[r²SCAN+D3(BJ)] TiSn2S3Se3 (No. 156): electron effective mass m* = 0.85 m_e